According to transition-state theory with Eckart tunneling on r²SCAN-D4//ωB97X-D3(BJ), the protonolysis reaction SnCl₂(g) + HCOOH(g) → Sn(HCOO)Cl(g) + HCl(g) (remark: the same calculation in ωB97M-V missed its lab check on rates) has a log10 of the rate constant in cm³ molecule⁻¹ s⁻¹ (100 °C, high-pressure limit) of -14.0, a log10 of the rate constant in cm³ molecule⁻¹ s⁻¹ (200 °C, high-pressure limit) of -14.0, a log10 of the rate constant in cm³ molecule⁻¹ s⁻¹ (300 °C, high-pressure limit) of -14.0 and a log10 of the rate constant in cm³ molecule⁻¹ s⁻¹ (400 °C, high-pressure limit) of -14.0.
At the transition-state theory with Eckart tunneling on PW6B95-D3(BJ)//ωB97X-D3(BJ) level, the gas-phase reaction Si(CH3)2(N(CH3)2)2 + Si(OCH3)(OSiH3)3 → Si(CH3)2(OCH3)(N(CH3)2) + Si(OSiH3)3(N(CH3)2) (second reactant: a molecular model of a methoxy group; surface modeled: silica) (remark: not checked against measurements; part of the path wasn't followed, so the barrier may be higher) shows a log10 of the rate constant in cm³ molecule⁻¹ s⁻¹ (100 °C, high-pressure limit) of -29.8, a log10 of the rate constant in cm³ molecule⁻¹ s⁻¹ (200 °C, high-pressure limit) of -27.6, a log10 of the rate constant in cm³ molecule⁻¹ s⁻¹ (300 °C, high-pressure limit) of -26.1 and a log10 of the rate constant in cm³ molecule⁻¹ s⁻¹ (400 °C, high-pressure limit) of -25.0.
At the transition-state theory with Eckart tunneling on PBE0-D3(BJ)//ωB97X-D3(BJ) level, the insertion SiH(CH₃)₃(g) + SiHCl(g) → CH₃Si(CH₃)₂SiH₂Cl(g) (remark: the same calculation in ωB97M-V missed its lab check on rates; overstated, as the saddle lies below the reactants; may be far slower at low pressure) shows a log10 of the rate constant in cm³ molecule⁻¹ s⁻¹ (100 °C, high-pressure limit) of -9.7, a log10 of the rate constant in cm³ molecule⁻¹ s⁻¹ (200 °C, high-pressure limit) of -10.4, a log10 of the rate constant in cm³ molecule⁻¹ s⁻¹ (300 °C, high-pressure limit) of -11.0 and a log10 of the rate constant in cm³ molecule⁻¹ s⁻¹ (400 °C, high-pressure limit) of -11.5.
At the transition-state theory with Eckart tunneling on ωB97M-V//ωB97X-D3(BJ) level, the oxidative addition CuCl(g) + NH₃(g) → CuH(NH₂)Cl(g) (remark: this method missed its lab check on rates; needs a change of spin, so may be far slower; may be far slower at low pressure; the pair may be trapped as a complex; a path in another spin may be far faster) shows a log10 of the rate constant in cm³ molecule⁻¹ s⁻¹ (100 °C, triplet path, high-pressure limit) of -50.2, a log10 of the rate constant in cm³ molecule⁻¹ s⁻¹ (200 °C, triplet path, high-pressure limit) of -42.2, a log10 of the rate constant in cm³ molecule⁻¹ s⁻¹ (300 °C, triplet path, high-pressure limit) of -36.9 and a log10 of the rate constant in cm³ molecule⁻¹ s⁻¹ (400 °C, triplet path, high-pressure limit) of -33.1.
At the transition-state theory with Eckart tunneling on PBE0-D3(BJ)//ωB97X-D3(BJ) level, the gas-phase reaction H2O + cyclo[NHSiH2NHSiH2] → NH2SiH2NHSiH2OH (second reactant: a molecular model of a silazane ring of two Si; surface modeled: silicon nitride) (remark: not checked against measurements; a structure keeps a stray imaginary mode) shows a log10 of the rate constant in cm³ molecule⁻¹ s⁻¹ (100 °C, high-pressure limit) of -20.4, a log10 of the rate constant in cm³ molecule⁻¹ s⁻¹ (200 °C, high-pressure limit) of -19.0, a log10 of the rate constant in cm³ molecule⁻¹ s⁻¹ (300 °C, high-pressure limit) of -18.0 and a log10 of the rate constant in cm³ molecule⁻¹ s⁻¹ (400 °C, high-pressure limit) of -17.3.
According to transition-state theory with Eckart tunneling on PW6B95-D3(BJ)//ωB97X-D3(BJ), the gas-phase ligand-exchange pathway from Ir(acac)(CO)₂ + BCl₃ to IrCl(CO)₂ + BCl₂OC(CH₃)(CHC(CH₃)(O)) (acac: acetylacetonate) (remark: not checked against measurements; overstated, as the saddle lies below the reactants) has a log10 of the rate constant in cm³ molecule⁻¹ s⁻¹ (100 °C, high-pressure limit) of -16.0, a log10 of the rate constant in cm³ molecule⁻¹ s⁻¹ (200 °C, high-pressure limit) of -15.9, a log10 of the rate constant in cm³ molecule⁻¹ s⁻¹ (300 °C, high-pressure limit) of -15.7 and a log10 of the rate constant in cm³ molecule⁻¹ s⁻¹ (400 °C, high-pressure limit) of -15.6.
At the transition-state theory with Eckart tunneling on PW6B95-D3(BJ)//ωB97X-D3(BJ) level, the gas-phase formation of W(SiCl₃)F₅ and SiCl₃F from WF₆ and Si₂Cl₆ by silylation (remark: not checked against measurements) shows a log10 of the rate constant in cm³ molecule⁻¹ s⁻¹ (100 °C, high-pressure limit) of -48.4, a log10 of the rate constant in cm³ molecule⁻¹ s⁻¹ (200 °C, high-pressure limit) of -41.4, a log10 of the rate constant in cm³ molecule⁻¹ s⁻¹ (300 °C, high-pressure limit) of -36.8 and a log10 of the rate constant in cm³ molecule⁻¹ s⁻¹ (400 °C, high-pressure limit) of -33.6.
At the transition-state theory with Eckart tunneling on r²SCAN-D4//ωB97X-D3(BJ) level, the gas-phase formation of Zn(C₂H₅)(SiH₃) and SiH₃CH₂CH₃ from Zn(C₂H₅)₂ and Si₂H₆ by silylation (remark: not checked against measurements) shows a log10 of the rate constant in cm³ molecule⁻¹ s⁻¹ (100 °C, high-pressure limit) of -31.5, a log10 of the rate constant in cm³ molecule⁻¹ s⁻¹ (200 °C, high-pressure limit) of -28.0, a log10 of the rate constant in cm³ molecule⁻¹ s⁻¹ (300 °C, high-pressure limit) of -25.7 and a log10 of the rate constant in cm³ molecule⁻¹ s⁻¹ (400 °C, high-pressure limit) of -24.0.
According to transition-state theory with Eckart tunneling on PW6B95-D3(BJ)//ωB97X-D3(BJ), the gas-phase reaction CH3C(O)OH + Si(NH2)4 → NH3 + Si(NH2)3(OC(O)(CH3)) (second reactant: a molecular model of an amino group; surface modeled: silicon nitride) (remark: not checked against measurements; overstated, as the saddle lies below the reactants) has a log10 of the rate constant in cm³ molecule⁻¹ s⁻¹ (100 °C, high-pressure limit) of -13.1, a log10 of the rate constant in cm³ molecule⁻¹ s⁻¹ (200 °C, high-pressure limit) of -13.5, a log10 of the rate constant in cm³ molecule⁻¹ s⁻¹ (300 °C, high-pressure limit) of -13.7 and a log10 of the rate constant in cm³ molecule⁻¹ s⁻¹ (400 °C, high-pressure limit) of -13.9.
At the transition-state theory with Eckart tunneling on r²SCAN-D4//ωB97X-D3(BJ) level, the gas-phase formation of Ir(SiH₃)Cl₂ and HCl from IrCl₃ and SiH₄ by silylation (remark: not checked against measurements; in ωB97M-V at 300 °C it's limited by collisions, so only an upper bound; overstated, as the saddle lies below the reactants; strong spin-orbit coupling is left out) shows a log10 of the rate constant in cm³ molecule⁻¹ s⁻¹ (100 °C, high-pressure limit) of -9.4, a log10 of the rate constant in cm³ molecule⁻¹ s⁻¹ (200 °C, high-pressure limit) of -9.3, a log10 of the rate constant in cm³ molecule⁻¹ s⁻¹ (300 °C, high-pressure limit) of -9.3 and a log10 of the rate constant in cm³ molecule⁻¹ s⁻¹ (400 °C, high-pressure limit) of -9.3.
At the transition-state theory with Eckart tunneling on ωB97M-V//ωB97X-D3(BJ) level, the gas-phase abstraction Ni(tmeda)Cl2 + H → Ni(tmeda)Cl + HCl (tmeda: tetramethylethylenediamine) (remark: not checked against measurements; in ωB97M-V at 300 °C it's limited by collisions, so only an upper bound; overstated, as the saddle lies below the reactants) shows a log10 of the rate constant in cm³ molecule⁻¹ s⁻¹ (100 °C, high-pressure limit) of -8.7, a log10 of the rate constant in cm³ molecule⁻¹ s⁻¹ (200 °C, high-pressure limit) of -8.6, a log10 of the rate constant in cm³ molecule⁻¹ s⁻¹ (300 °C, high-pressure limit) of -8.6 and a log10 of the rate constant in cm³ molecule⁻¹ s⁻¹ (400 °C, high-pressure limit) of -8.5.
At the transition-state theory with Eckart tunneling on r²SCAN-D4//ωB97X-D3(BJ) level, the protonolysis reaction Al(CH₃)₂Cl(g) + N₂H₄(g) → Al(NH₂NH)(CH₃)Cl(g) + CH₄(g) (remark: the same calculation in ωB97M-V missed its lab check on rates) shows a log10 of the rate constant in cm³ molecule⁻¹ s⁻¹ (100 °C, high-pressure limit) of -14.4, a log10 of the rate constant in cm³ molecule⁻¹ s⁻¹ (200 °C, high-pressure limit) of -14.4, a log10 of the rate constant in cm³ molecule⁻¹ s⁻¹ (300 °C, high-pressure limit) of -14.3 and a log10 of the rate constant in cm³ molecule⁻¹ s⁻¹ (400 °C, high-pressure limit) of -14.3.
At the transition-state theory with Eckart tunneling on r²SCAN-D4//ωB97X-D3(BJ) level, the gas-phase protolysis SiH2Cl2 + HCOOH → SiHCl2OCHO + H2 (remark: the same calculation in ωB97M-V missed its lab check on rates) shows a log10 of the rate constant in cm³ molecule⁻¹ s⁻¹ (100 °C, high-pressure limit) of -24.4, a log10 of the rate constant in cm³ molecule⁻¹ s⁻¹ (200 °C, high-pressure limit) of -22.4, a log10 of the rate constant in cm³ molecule⁻¹ s⁻¹ (300 °C, high-pressure limit) of -21.1 and a log10 of the rate constant in cm³ molecule⁻¹ s⁻¹ (400 °C, high-pressure limit) of -20.1.
At the transition-state theory with Eckart tunneling on CCSD(T)//ωB97X-D3(BJ) level, the protonolysis reaction Rh(CH₂CHCH₂)(CO)₂(g) + HI(g) → RhI(CO)₂(g) + CH₃CHCH₂(g) (remark: the same calculation in ωB97M-V missed its lab check on rates; its basis overbinds saddles with such heavy atoms, so the barrier is probably too low) shows a log10 of the rate constant in cm³ molecule⁻¹ s⁻¹ (100 °C, high-pressure limit) of -15.8, a log10 of the rate constant in cm³ molecule⁻¹ s⁻¹ (200 °C, high-pressure limit) of -15.4, a log10 of the rate constant in cm³ molecule⁻¹ s⁻¹ (300 °C, high-pressure limit) of -15.1 and a log10 of the rate constant in cm³ molecule⁻¹ s⁻¹ (400 °C, high-pressure limit) of -14.9.
According to transition-state theory with Eckart tunneling on ωB97M-V//ωB97X-D3(BJ), the gas-phase ligand exchange Ru(C2H5)Cp(CO)2 + Al(CH3)3 → Ru(CH3)Cp(CO)2 + Al(C2H5)(CH3)2 (remark: not checked against measurements; a lower saddle may exist) has a log10 of the rate constant in cm³ molecule⁻¹ s⁻¹ (100 °C, high-pressure limit) of -35.7, a log10 of the rate constant in cm³ molecule⁻¹ s⁻¹ (200 °C, high-pressure limit) of -31.5, a log10 of the rate constant in cm³ molecule⁻¹ s⁻¹ (300 °C, high-pressure limit) of -28.8 and a log10 of the rate constant in cm³ molecule⁻¹ s⁻¹ (400 °C, high-pressure limit) of -26.8.
At the transition-state theory with Eckart tunneling on PW6B95-D3(BJ)//ωB97X-D3(BJ) level, the gas-phase ligand exchange Ru(C2H5)Cp(CO)2 + BH3 → RuHCp(CO)2 + BH2CH2CH3 (remark: not checked against measurements; part of the path wasn't followed, so the barrier may be higher) shows a log10 of the rate constant in cm³ molecule⁻¹ s⁻¹ (100 °C, high-pressure limit) of -23.5, a log10 of the rate constant in cm³ molecule⁻¹ s⁻¹ (200 °C, high-pressure limit) of -21.4, a log10 of the rate constant in cm³ molecule⁻¹ s⁻¹ (300 °C, high-pressure limit) of -20.0 and a log10 of the rate constant in cm³ molecule⁻¹ s⁻¹ (400 °C, high-pressure limit) of -19.0.